HSE12s predicts that Ti₄O₅ (space group I4/m) (uniaxially strained by +3% along [001]) has a theoretical electronic band gap of 0.00 eV. MS0 gives Cs₂RbKCd₄P₄ (space group C2/m) (+2% biaxial (010) strain at constant perpendicular cell length) a theoretical min. direct gap of 0.496 eV. DFT-PBEsol gives Cd₇HgS₇Se (space group R3m) (uniaxially strained by -1% along [0001]) a theoretical min. direct gap of 0.178 eV. SevenNet-0+D3(BJ) (machine-learned potential) predicts that ZrP₂O₆Cl₂ (space group P3̄m1) has an elastic stiffness constant C44 of 26.43 GPa and a polycrystalline Poisson's ratio ν (Hill average) of 0.186.